Simulation summary

## Ti2N (titanium nitride) (P42/mnm, No. 136), migration of the sulfur interstitial, parallel to [001], the direction of highest diffusivity, in S2 gas at 1 bar, treated as a dilute solid solution with no compound phases, at equilibrium S replaces one N and pushes it off its site
RPBE + harmonic transition-state theory on rescaled r2SCAN geometries and vibrations results
remark: not checked against measurements; the lowest interstitial has a host atom off its site, which may take a high barrier to reach; in the undisturbed crystal it would dissolve less, bind to vacancies more strongly and perhaps move faster; one saddle of the network is mostly a move of host atoms, with an assumed prefactor; reaching this path from the most stable site may cost more; beyond the dilute limit, so only a formal value
log10 permeability in atoms/(m·s) at 100 °C: 11.5

## MoP (molybdenum phosphide) (P-6m2, No. 187), migration of the nitrogen interstitial, parallel to the (001) plane, where diffusion is fastest, p(N2) = 1 bar, dilute limit, compound formation neglected
r2SCAN + harmonic transition-state theory results
remark: not checked against measurements
log10 permeability in atoms/(m·s) at 100 °C: -46.3
log10 permeability in atoms/(m·s) at 400 °C: -17.6
log10 permeability in atoms/(m·s) at 800 °C: -4.3

## TiSi2 (titanium silicide) (Cmcm, No. 63), migration of the iodine interstitial, parallel to [001], the direction of highest diffusivity, in 1 bar HI + 1 bar H2, treated as a dilute solid solution with no compound phases, at equilibrium I replaces one Si and pushes it off its site
RPBE + harmonic transition-state theory on rescaled r2SCAN geometries and vibrations results
remark: not checked against measurements; the lowest interstitial has a host atom off its site, which may take a high barrier to reach; the small cell strains the interstitial, raising its energy; the small cell strains the saddle, raising its energy; a lower path may have been missed; reaching this path from the most stable site may cost more
log10 permeability in atoms/(m·s) at 100 °C: -128.0
log10 permeability in atoms/(m·s) at 400 °C: -63.7
log10 permeability in atoms/(m·s) at 800 °C: -33.7

## RhAl intermetallic (Pm-3m, No. 221), migration of the helium interstitial, at 1 bar He, assuming a dilute solution and no compound formation
r2SCAN+rVV10 + harmonic transition-state theory on rescaled r2SCAN geometries and vibrations results
remark: not checked against measurements
log10 permeability in atoms/(m·s) at 100 °C: -65.2
log10 permeability in atoms/(m·s) at 400 °C: -28.4
log10 permeability in atoms/(m·s) at 800 °C: -11.4